Computed values

When Pd6In2SnSb (space group P-6m2) (on the lattice of Ni6In2SnSb) is calculated with BLYP, the N(E) within ~0.2 eV of EF is 0.358 states/eV per atom. When Cd2HgSeTe2 (space group Imm2) is calculated with PBEsol, the heat of formation is -0.24 eV atom⁻¹.